| compound | space group | theory | result |
|---|---|---|---|
| NaMnVCl6 | P-31c | r²SCAN+U shifted to the HSE06 gap | calculated onset above band gap 0.17 eV; onset of direct absorption at 10 per μm 3.73 eV; direct absorption at 589 nm 0.00 per μm; efficiency of an ideal solar cell 0.5 μm thick by direct absorption 7.4 % |
| WNi2Zn | P4/mmm | r²SCAN | states at the Fermi level 0.62 per eV per atom |